Task: estimate the HSE06 result for the lanthanum silicide La₅Si₃ (space group I4/mcm).
Answer: unit cell dimension a 8.007 Å and c lattice constant 14.072 Å
As measured, it has a = 7.95, c = 14.04 Å (Cr5B3 type).

Task: estimate the BLYP result for the potassium indium sulfide KInS₂ (space group C2/c).
Answer: unit cell dimension a 11.456 Å, length of lattice vector b 11.435 Å, c lattice constant 15.512 Å and angle β between lattice vectors a and c 100.71 degrees